DFT results

* Na2MnRh2S6 [No. 12]: DFT-r2SCAN atomic volume 19 Å³/atom
* C14H16F5N3O [No. 2]: r2SCAN+rVV10 atomic volume 9 Å³/atom
* Ba3Al2Si4 [No. 12]: DFT-r2SCAN atomic volume 26 Å³/atom
* Ag4Au3In2 [No. 2]: DFT-r2SCAN atomic volume 18 Å³/atom
* SrTa2O3(PO4)2 [R-3m]: DFT-r2SCAN atomic volume 14 Å³/atom
* LaCo4Ga6 [P-6m2]: DFT-r2SCAN atomic volume 15 Å³/atom
* Ba2AgAu4Zn3 [No. 115]: DFT-r2SCAN atomic volume 23 Å³/atom
* Ge2VO6 [No. 14]: r2SCAN+U atomic volume 12 Å³/atom
* Nb5Si3B [No. 193]: DFT-r2SCAN atomic volume 15 Å³/atom
* Co2Ni3 [No. 12]: DFT-r2SCAN atomic volume 11 Å³/atom
* VPd4Pt3 [No. 59]: DFT-r2SCAN atomic volume 15 Å³/atom
* Y2IrAu [P4/mmm]: DFT-r2SCAN atomic volume 22 Å³/atom
* TaPtSe5 [Cmcm]: r2SCAN+rVV10 atomic volume 23 Å³/atom
* Rb2AuBr2Cl2 [No. 2]: r2SCAN+rVV10 atomic volume 33 Å³/atom
* NaLiNpBr6 [No. 163]: r2SCAN+rVV10 atomic volume 30 Å³/atom
* Sr2HgF6 [Immm]: DFT-r2SCAN atomic volume 16 Å³/atom